Compound, Case, Method, Remark, "net spin moment, q = +4 [Bohr magnetons]"
regular Ge-Ge bond with 2 added H atoms near the nitrided GeO₂/Ge(001) interface, 1.1 Å into the Ge from interface 2, hybrid DFT (HSE06), one site in one model; the passivant doesn't stay bonded at the defect; its depth differs with its charge, 0.00